- surface reaction CH<sub>2</sub>CH(CH<sub>2</sub>)O_ads → CH<sub>2</sub>CHCH<sub>2</sub>_ads + O_ads on single-crystal Mo(110): harmonic transition-state theory on RPBE//rev-vdW-DF2 log10 k<sub>fwd</sub> (s⁻¹) at 200 °C 12.4, log10 k<sub>fwd</sub> (s⁻¹) at 300 °C 12.5, log10 k<sub>fwd</sub> (s⁻¹) at 400 °C 12.6, log10(k<sub>rev</sub>/s⁻¹) at 300 °C, per site at unit coverages -5.1
- beta-silicon nitride, carbon substitutional on silicon neighboring a silicon-site vacancy (C<sub>Si</sub>–V<sub>Si</sub>), charge 0, spin 1, about C1 symmetry, nucleus: N with 2 Si at 1.70 to 1.72 Å, with the most spin: DD-PBE0 on HSE06 geometries (remark: the ground state is unsure) isotropic hyperfine parameter A<sub>iso</sub> of ¹⁴N 20.9 MHz, nitrogen-14 anisotropic hyperfine parameter (A∥ − a)/2 17.9 MHz, e²Qq/h (¹⁴N) 4.29 MHz, net spin within the atom's Voronoi cell 0.760 electrons
- amorphous indium zinc oxide with an atomic In:Zn ratio of 1:2, In atom (bonded to 6 O; 3.61 Å from the defect) at an O vacancy holding two H (charge 0; as two H on metals; the missing O was bonded to 4 In; nearest metals In at 2.3 Å, In at 2.6 Å, In at 2.6 Å, In at 2.8 Å and Zn at 3.0 Å): r²SCAN (remark: such values missed their lab check, which had only other elements; a learned potential made the glass) nuclear quadrupole interaction constant C_Q(¹¹⁵In) -222 MHz, quadrupolar asymmetry parameter η<sub>Q</sub> 0.64
- BH* dissociation to B* and H* on the Ir(111) surface: r2SCAN+rVV10//rev-vdW-DF2 (remark: not checked against measurements) surface reaction energy ΔE, each adsorbate in its own cell 0.10 eV
- gas-phase reaction In(dmap) → In + dmap, dmap: 1-dimethylamino-2-propoxo: ωB97M-V//PBE0-D3(BJ) (remark: not checked against measurements; spin-orbit coupling is treated only roughly) bond dissociation enthalpy at 298 K 369.9 kJ mol⁻¹, Gibbs free energy change of the reaction at 298 K and 1 bar 329 kJ mol⁻¹, Gibbs free energy change of the reaction at 500 K and 1 bar 301 kJ mol⁻¹, Gibbs free energy change of the reaction at 700 K and 1 bar 272 kJ mol⁻¹
- 4H-silicon carbide, chromium substitutional on silicon (Cr<sub>Si</sub>), 4H polytype, charge -1, spin 3/2, on the quasi-cubic site of Si, about Cs symmetry, nucleus: C with 3 Si at 1.83 to 1.86 Å and 1 Cr at 2.00 Å, 2.0 Å from the atom with the most spin, mean of 2 alike: DD-PBE0 on HSE06 geometries ¹³C isotropic hyperfine parameter a<sub>iso</sub> -13.3 MHz, anisotropic ¹³C HFC A<sub>aniso</sub> (A∥ = A<sub>iso</sub> + 2A_aniso) -1.10 MHz, net spin within the atom's Voronoi cell -0.021 electrons
- amorphous WO3 with 4.1 OH per nm² (a model of tungsten's native oxide), carrying the product of O-H* + MoO2Cl2 → O-MoO2Cl* + HCl, reaction MoO2Cl* + H2 → MoHOCl(OH)*, 10 Pa gas pressure, 1.46 nm² cell: transition-state theory on HSE06-D3(BJ)//r2SCAN+rVV10 (remark: not checked against measurements; one patch of a glass that a learned potential made; the precursor's own reaction is doubtful; with estimated vibrations) log10 of the rate constant from the adsorbed state in s⁻¹ at 250 °C -7.4
- wet-chemical oxidation of the silicon–germanium bond in SiH<sub>2</sub>F–GeH<sub>3</sub> (SiGe cluster model) by aqueous peracetic acid, reactants plus 3 explicit H2O, etchant conc. 1 M, multistep oxidative route: ωB97M-V/SMD//B3LYP-D4 (remark: this method missed its lab check; ωB97M-V's barriers for Ge and SiGe are far above those from measured etch rates) contribution of the gas-phase electronic energy to Δ‡G at T = 25 °C 62.2 kJ mol⁻¹, solvation part of ΔG<sub>act</sub> (continuum model, T = 25 °C) -40.4 kJ mol⁻¹, zero-point correction to the Gibbs free energy barrier at 25 °C 0.1 kJ mol⁻¹, thermal enthalpy contribution to ΔG‡ at 25 °C -0.3 kJ mol⁻¹, entropic contribution (−TΔS‡) to the Gibbs free energy of activation at 25 °C 51.6 kJ mol⁻¹